First-principles data

orthorhombic Lu2Cd3Sn3 (Fmmm), wavelength: 633, thickness: 10 | r²SCAN | minimum plasma energy over polarizations 5.43 eV | E_p,mid/E_p,max of the three principal plasma energies 0.99 | R(633 nm) 70 % | negative of the ratio of the real to the imaginary part of the permittivity at 633 nm 0.65 | CIE 1976 lightness (L*) 86 | a* (redness/greenness) 0.00
CuCrS2 (R3m) | r²SCAN | electron density-of-states effective mass 8.80 m_e | minimum directional electron effective mass 1.65 m_e | electron effective mass in the heaviest direction 44.36 m_e | energy separation to the next conduction band at the CBM 0.69 eV | DOS effective mass m_d* for holes 1.78 m_e | minimum eigenvalue of the hole effective-mass tensor 0.91 m_e